DFT results

Co₆Pb₃Si₃Ti [P3m1], on the lattice of TiCo6Ge3Si3 by GGA-PBE -> density of states within about 0.4 eV of the Fermi level 0.730 states/eV per atom
ordered Cs₀.₅Rb₀.₅Cl [P4/mmm] by GGA-PBE -> theoretical smallest direct gap 4.907 eV